Simulation summary

- Nb$_2$O$_2$(Se$_2$O$_5$)(SeO$_3$)$_2$ (Pc, monoclinic): the study of doping limits (r2SCAN, against HSE06's band edges) depth of the n-type pinning level below the bottom of the conduction band 0.95 eV
- gadolinium nickel telluride (Gd$_7$Ni$_2$Te$_2$) (Imm2, orthorhombic), (011) facet: r2SCAN non-dissociative H$_2$ adsorption energy with the r2SCAN functional -0.11 eV
- TiSBr (Pmmn, orthorhombic): r2SCAN+rVV10 E$_{form}$ -1.55 eV per atom
- intermetallic Mo$_2$Zn$_9$Ga$_3$ (P$\bar{3}$m1, trigonal): r2SCAN+rVV10 bulk modulus K 119 GPa
- Ti$_3$CSe (Cmcm, orthorhombic): PBEsol bulk modulus K 161 GPa
- AgCuHgSnTe$_4$ (I$\bar{4}$, tetragonal): r2SCAN volume per atom 32.1 Å^3/atom
- intermetallic Ru$_5$Ir (P$\bar{6}$2m, hexagonal): r2SCAN E$_{form}$ -0.04 eV per atom
- lithium bismuth oxide (LiBiO$_2$) (Ibam, orthorhombic), scheme: MBD-FI, parts: layers: HSE06+TS (on r2SCAN+rVV10's structures) (remark: unreliable with an alkali metal) HSE06+TS exfoliation energy 39.4 meV Å⁻²